Computed values

At the r²SCAN level, IrNi₃Zr₄ (space group Pmm2) shows an average Bader charge of Zr of 1.52 e, an average Bader charge of Ni of -1.36 e and an average Bader charge of Ir of -1.99 e.